Calculated properties

[DFT-PBEsol] Ba3SrZr2O8 (Amm2), uniaxial strain ε = +1.5% along [001] (remark: doubtful): hole mass (harmonic mean over directions) = 1.709 m_e
[DFT (LDA)] La3TiAl2O9 (Cmmm), under biaxial strain of +1.6% in the (001) plane: density of states within about 0.4 eV of the Fermi level = 0.296 states/eV per atom, spin polarisation near the Fermi level = 17.16 %, largest spin moment on one atom = 0.344 μB